Computed values

Within ωB97X-D3(BJ), the product complex of the gas-phase ligand exchange SnCl2 + AlH(CH3)2 → SnHCl + Al(CH3)2Cl (singlet) is found to have a ΔS(298 K, 1 bar) relative to separated reactants of -178.7 J/(mol K), a chlorine–aluminum interatomic distance for the additional bond joining the reactants of 2.30 Å, a bond order (Mayer) of the additional Cl···Al bonding interaction between the reactants of 0.62 and a total Hirshfeld charge of the reactant 1 fragment of 0.08 e.
The etch step (*N)SiF3 + COF2(g) → *N(COF) + SiF4(g) (COF2 breaking the last Si-N back bond; once the site has reacted with 2 HF; the site also has a dative bond) on β-Si3N4(0001) with 6.0 × 10¹⁴ NH2/cm² and 6.0 × 10¹⁴ NH/cm² (supercell cross-section 1.50 nm²) was studied in rev-vdW-DF2//r2SCAN+rVV10 (remark: not checked against measurements; other bonds change too; the by-product is still bonded; the reference surface relaxed to a lower form), where its energy of the adsorbed products relative to the separated reactants equals -1.04 eV and its desorption energy of the gas-phase product equals 0.01 eV.
Within HSE06 on r2SCAN geometries, Ge substituting for C at the interstitial-type Frank partial in cubic carbon (Fd-3m) (Burgers vector 1/3⟨111⟩, line along ⟨110⟩, fault plane (111), core structure: 5/7 ring, with every atom fourfold, one defect per 10.1 Å of line) (remark: not checked against measurements) is found to have a ground-state charge of the core-segregated defect with EF at the middle of the band gap of 0.00 e, an equilibrium charge state q in the bulk for EF = E_VBM + Eg/2 of 0.00 e, a Fermi level above the bulk VBM at which the defect at the core changes between charge states 0 and -1 of 3.78 eV and a Fermi level above the bulk VBM at which the defect at the core changes between charge states -1 and -2 of 4.19 eV.
Within r2SCAN, P on Ta's site in amorphous Ni50Ta50 (mean over sites) (remark: not checked against measurements; a learned potential made the glass; only 2 sites gave a value; sites were chosen for an easy hop of the host's atom) is found to have a migration energy for exchange with a neighbouring Ta vacancy of 0.87 eV.